Computed values

formula & symmetry & case & theory & remark & result \\
\hline
In2Ga4P5Sb & Cm & neutral In vacancy (next to 4 P), 36-atom cell & r2SCAN0 & doubtful & total magnetization of the cell 1 μ_B \\
BaTiO3 & C2221 & Lu substituting for Ba (site 1 of 2), 1 in 6 & DFT (r2SCAN) & doubtful: the moment doesn't fit the electron count, so bands are partly filled on this k-mesh & total magnetization of the cell 0.898 μ_B; largest on-site spin moment 0.183 μ_B \\
triclinic O$_3$SnTi & P$\bar{1}$ & Ga on the Sn site, substitution level 1/6 & r2SCAN+rVV10 & - & total magnetization of the cell 1 μ_B; largest on-site spin moment 0.164 μ_B \\
trigonal ordered Ga$_{0.5}$Al$_{0.5}$P & P3m1 & neutral Al monovacancy, 36-atom supercell & PBE0 & - & total magnetization of the cell 3 μ_B; largest on-site spin moment 0.299 μ_B \\